According to PBE0@PBE, CaMg$_{2}$As$_{2}$ (P-3m1) has a calculated smallest valence-to-conduction band gap at the same k-point of 2.879 eV.

According to WC, CrZnTe2 (R-3m) (remark: not the ground state) has a density of states within about 0.2 eV of the Fermi energy of 0.441 states/eV per atom, a ⟨v$_{F}$⟩ of 4.423 10⁵ m/s, an electron spin polarization in an energy window around E$_{F}$ of 3.07 % and a max. atomic spin moment m$_{s}$ of 3.157 μB.

According to DFT (PBE), Ag$_{3}$Cu$_{2}$NiSn$_{2}$ (R3m) (at 8 GPa) has a calculated VBM–CBM gap of 0.00 eV.

At the r2SCAN meta-GGA level, NiSO$_{3}$ (Pnma) shows a magnetic moment of 0.00 μB per atom.

According to PET-MAD-S 1.6 (machine-learned potential), ordered Si$_{0.5}$Ge$_{0.5}$ (Fmmm) has a lowest q = 0 optical phonon frequency ν$_{opt}$ (minus sign if imaginary) of 126.7 cm^-1.

According to MACE-MPA-0 (machine-learned potential), Sn2SbNbO6 (Amm2) has a ΔH$_{f}$ of -1.77 eV atom⁻¹.

According to DFT (PBEsol), otavite (CdCO3) (R-3c) has a conduction-band effective mass of 0.56 m0.

According to revPBE+D3(BJ), t-Te has a bulk elastic modulus of 44 GPa. Experiment gives it a bulk modulus of 23 GPa (measurement temperature between 1 and 300 K).